Calculated properties

* (10-11) Pt4Ag surface in R-3m, 7.2 Å thick: DFT-PBEsol surface energy γ 2.0 J m⁻²
* zinc-blende ZnSe in F-43m, Ni substituting for Zn, 6.25% Ni: DFT (LDA) M_tot per cell 2 μ_B, maximum spin magnetic moment on a single atom 1.156 μ_B